DFT results

compound, symmetry, system, theory, remark, result
bare Pnma-NiSi(010) (shortest cell edge along b), -, "C atom (in C4H10Al; bonded to 3 H and C; one of 2 alike) of reacted AlEt3 (split into C4H10Al (on Ni) and C2H5 (on Si)), coverage 0.89 per nm²", PBEsol ΔSCF on r2SCAN+rVV10 geometries, "not checked against measurements; the thin slab distorts; the surface is metastable, as it has a lower form; other products may be lower", "core-level C 1s binding-energy shift (relative to C bonded to 3 H and C in gaseous AlEt3, after adding the adsorbate-free surface's work function) -1.14 eV"
pseudomorphic aluminum on rhenium (0001), -, 1 monolayer, r2SCAN+rVV10, -, work function 4.24 eV; shortest distance from the first layer to substrate Re 2.73 Å; magnitude of the top layer's Hirshfeld spin moment per atom 0.00 μB
Sc2Pt3Si2, No. 55, "r2SCAN structure, axes c < a < b", HSE, -, ballistic conductance per area (across the (001) plane) 0.131 ×10¹⁵ S/m²; ballistic conductance per area (across the (100) plane) 0.0660 ×10¹⁵ S/m²; ballistic conductance per area (across the (010) plane) 0.0975 ×10¹⁵ S/m²; ballistic conductance per area (across the (110) plane) 0.0794 ×10¹⁵ S/m²; ballistic conductance per area (across the (101) plane) 0.117 ×10¹⁵ S/m²; ballistic conductance per area (across the (011) plane) 0.129 ×10¹⁵ S/m²
transition state of the gas-phase reaction Si(CH3)3(NHSi(CH3)3) + Si(OH)3(Si(OH)3) → Si(CH3)3(Si(OH)3) + Si(CH3)3(NHSi(OH)3), -, "singlet path; second reactant: a molecular model of an oxygen vacancy, which is an Si-Si bond; surface modeled: silica", ωB97X-D3(BJ), -, magnitude of the imaginary frequency 62 cm-1; total Hirshfeld charge on the first reactant's atoms 0.20 e